{"formula": "monoclinic hafnium oxide", "sg": "P21/c", "case": "hydrogen interstitial complexed with a fluorine interstitial, spin-polarized, total moment 0 μB at charge state 0 and 1 μB at charge state -1", "xc": "r2SCAN", "remark": "one charge is never the lowest (negative U); one charge would lose its carrier to a band; from an extrapolated curve; such barriers missed their lab check, and real ones can be far lower", "classical electron trapping barrier from configuration-coordinate potential energy curves, defect charge 0 before capture [eV]": 0.21, "non-radiative electron-capture barrier by Marcus theory, starting from charge state 0 [eV]": 0.23}
{"formula": "beta-silicon nitride", "case": "substitutional iridium impurity at the silicon site, spin-polarized, total moment 1 μB at charge state -4 and 0 μB at charge state -5", "xc": "HSE06", "remark": "an unsure charge correction; such barriers missed their lab check, and real ones can be far lower", "classical electron trapping barrier from configuration-coordinate potential energy curves, defect charge -4 before capture [eV]": 0.08, "non-radiative electron-capture barrier by Marcus theory, starting from charge state -4 [eV]": 0.08}
{"formula": "α-alumina", "sg": "R-3c", "case": "substitutional phosphorus impurity at the aluminum site, spin-polarized, total moment 0 μB at charge state 0 and 1 μB at charge state -1", "xc": "DD-r²SCAN", "remark": "from an extrapolated curve; such barriers missed their lab check, and real ones can be far lower", "classical electron trapping barrier from configuration-coordinate potential energy curves, defect charge 0 before capture [eV]": 0.10, "non-radiative electron-capture barrier by Marcus theory, starting from charge state 0 [eV]": 0.01}
{"formula": "rutile titanium dioxide", "case": "substitutional silver impurity at the titanium site, spin-polarized, total moment 1 μB at charge state -2 and 0 μB at charge state -3", "xc": "DD-r²SCAN", "remark": "depends on the cell's size; such barriers missed their lab check, and real ones can be far lower", "classical electron trapping barrier from configuration-coordinate potential energy curves, defect charge -2 before capture [eV]": 0.25, "non-radiative electron-capture barrier by Marcus theory, starting from charge state -2 [eV]": 0.22}
{"formula": "hexagonal gallium nitride", "case": "nitrogen–gallium divacancy, spin-polarized, total moment 1 μB at charge state +3 and 2 μB at charge state +2", "xc": "HSE06", "remark": "the spin is unsure; may be a broken-symmetry spin state; such barriers missed their lab check, and real ones can be far lower", "classical h⁺ capture barrier (CCD curve crossing, q_initial = +2) [eV]": 0.09, "activation barrier for capture of a hole at charge +2, Marcus model [eV]": 0.08}
{"formula": "diamond cubic silicon", "case": "substitutional nitrogen impurity, spin-polarized, total moment 1 μB at charge state 0 and 0 μB at charge state -1", "xc": "r2SCAN", "remark": "from an extrapolated curve; such barriers missed their lab check, and real ones can be far lower", "classical h⁺ capture barrier (CCD curve crossing, q_initial = -1) [eV]": 0.23}
{"formula": "4H-silicon carbide", "case": "substitutional technetium impurity at the silicon site, Si(h) site, total magnetization 1 μ_B (q = 0) and 0 μ_B (q = -1)", "xc": "HISS", "remark": "such barriers missed their lab check, and real ones can be far lower", "classical electron trapping barrier from configuration-coordinate potential energy curves, defect charge 0 before capture [eV]": 0.46, "non-radiative electron-capture barrier by Marcus theory, starting from charge state 0 [eV]": 0.40}
{"formula": "α-quartz silica", "sg": "P3221", "case": "potassium interstitial, total magnetic moment 1 μB for q = 0 and 0 μB for q = -1, metastable configuration at q = -1", "xc": "HISS", "remark": "one charge is never the lowest (negative U); one vibration describes it poorly; such barriers missed their lab check, and real ones can be far lower", "classical electron trapping barrier from configuration-coordinate potential energy curves, defect charge 0 before capture [eV]": 0.19, "non-radiative electron-capture barrier by Marcus theory, starting from charge state 0 [eV]": 0.16, "activation barrier for capture of a hole at charge -1, Marcus model [eV]": 1.63}